{"formula": "(100) cubic NaSbF6 surface", "sg": "Fm-3m", "case": "top layer F, then NaSbF4, from the bulk band edges", "xc": "HSE06", "electron affinity [eV]": 4.1}
{"formula": "Eu3As2S8", "sg": "R-3c", "case": "(01-12) surface, ending in 2 S over Eu, from the bulk band edges", "xc": "HSE06", "electron affinity [eV]": 3.5}